Calculated properties

According to r2SCAN + SOC, holes in Al2O3 [Pna21] (remark: The holes are so heavy that they may hop rather than move in bands, which the calculation assumes) has a thermopower S with 1e+18 carriers/cm³ at 600 K of 843 μV/K, a thermopower S with 1e+19 carriers/cm³ at 600 K of 644 μV/K, a thermopower S with 1e+20 carriers/cm³ at 600 K of 446 μV/K and a thermopower S with 1e+21 carriers/cm³ at 600 K of 246 μV/K.